CdZnTe2 (P3m1), +1.5% uniaxial strain along [11-20]; PBE0@PBE; computed minimum direct band gap 2.220 eV
antifluorite Na₂S (No. 225), +1% biaxial strain in the (001) plane; GW (G0W0 from PBE); computed minimum direct band gap 4.092 eV